{"compound": "NbTi3O8", "space_group": "Cm", "system": "N_{O} center (site 3 of 8), 1 of 24 replaced", "method": "HSE", "density of states N(E) averaged over approximately EF ± 0.4 eV [states/eV per atom]": 0.208}
{"compound": "Ti5Ru4Ga", "space_group": "P4/mmm", "system": "neutral Va_{Ru} center (site 2 of 2), supercell size: 40 atoms", "method": "r2SCAN+rVV10", "density of states N(E) averaged over approximately EF ± 0.4 eV [states/eV per atom]": 0.448}
{"compound": "NiAgCu6", "space_group": "Pm", "system": "neutral B_{i} center, supercell size: 32 atoms", "method": "WC", "density of states N(E) averaged over approximately EF ± 0.4 eV [states/eV per atom]": 0.373}
{"compound": "UCu2As2", "space_group": "P-3m1", "method": "HSE", "density of states N(E) averaged over approximately EF ± 0.4 eV [states/eV per atom]": 0.161, "DOS spin polarization near EF [%]": 94.07, "largest atomic spin magnetic moment [Bohr magnetons]": 1.897}
{"compound": "TiMoSi", "space_group": "P31m", "system": "Hf substituting for Ti, 1 in 9", "method": "LDA", "density of states N(E) averaged over approximately EF ± 0.4 eV [states/eV per atom]": 0.841}
{"compound": "ZrPd6Ga", "space_group": "P4/mmm", "method": "HSE12", "density of states N(E) averaged over approximately EF ± 0.4 eV [states/eV per atom]": 0.177}
{"compound": "SrHg2In2", "space_group": "I4/mmm", "system": "Sn substituting for In, 1 in 10", "method": "GGA-PBEsol", "density of states N(E) averaged over approximately EF ± 0.4 eV [states/eV per atom]": 0.383}
{"compound": "HfIn15Bi16", "space_group": "I-4m2", "method": "r2SCAN-L", "density of states N(E) averaged over approximately EF ± 0.4 eV [states/eV per atom]": 0.366}
{"compound": "Mg5ZnGa6", "space_group": "Immm", "method": "r²SCAN", "density of states N(E) averaged over approximately EF ± 0.4 eV [states/eV per atom]": 0.316}
{"compound": "Fr2TaCl6", "space_group": "Fm-3m", "method": "r²SCAN", "density of states N(E) averaged over approximately EF ± 0.4 eV [states/eV per atom]": 0.844}
{"compound": "Zr6B2CS3", "space_group": "P-1", "system": "Se substituting for S (site 1 of 2), 1 in 9", "method": "HSE", "density of states N(E) averaged over approximately EF ± 0.4 eV [states/eV per atom]": 0.264}
{"compound": "ScTi2Fe3", "space_group": "P4/mmm", "system": "W_{Ti} center, 1 of 8 replaced", "method": "GGA-PBEsol", "density of states N(E) averaged over approximately EF ± 0.4 eV [states/eV per atom]": 0.530}
{"compound": "zirconium(IV) telluride (ZrTe2)", "space_group": "P63mc", "system": "Y_{Zr} center, 25% Y doping", "method": "HSE06+D3(BJ)", "density of states N(E) averaged over approximately EF ± 0.4 eV [states/eV per atom]": 0.245}
{"compound": "La4CuZn", "space_group": "P4/mmm", "method": "GGA-PBEsol", "density of states N(E) averaged over approximately EF ± 0.4 eV [states/eV per atom]": 1.165}
{"compound": "aluminium diboride (AlB2)", "space_group": "P6/mmm", "system": "Zr_{Al} center, 1 of 18 replaced", "method": "BEEF-vdW", "density of states N(E) averaged over approximately EF ± 0.4 eV [states/eV per atom]": 0.114}
{"compound": "WCo8", "space_group": "I4/mmm", "method": "GGA-PBEsol", "density of states N(E) averaged over approximately EF ± 0.4 eV [states/eV per atom]": 1.257, "DOS spin polarization near EF [%]": -44.57, "largest atomic spin magnetic moment [Bohr magnetons]": 1.298}